DFT results

La/Ta co-substituted Pca2₁ ZrO2 (La on 6.25% of cation sites, Ta on 6.25% of cation sites), (001) film at +2% biaxial strain, one quasi-random Zr28La2Ta2O64 cell, single domain, axis 1 the long one and 3 along the polarization as counted from fluorite by DFT (r2SCAN) (remark: not checked against measurements) => elastic stiffness C44 69 GPa, elastic stiffness C55 33 GPa, elastic stiffness C66 75 GPa